First-principles data

PBEsol gives the (101) surface of Ta2Al (I4/mcm) (5.9 Å film) a surface energy per unit area of 2.53 J m⁻². HSE06 gives the (101) surface of Ti2Co2Pd (P4/mbm) (7.9 Å film) (remark: doubtful: it includes the strain energy of another functional's geometry) a surface energy per unit area of 2.35 J m⁻². MS-B86bl predicts that Mg2RhAu(110) (P4/mmm) (13.7 Å slab) (remark: doubtful: it includes the strain energy of another functional's geometry) has a surface energy per unit area of 1.27 J m⁻². r²SCAN+rVV10 predicts that LiO(010) (Pnma) (9.8 Å slab) has a surface energy per unit area of 0.90 J m⁻².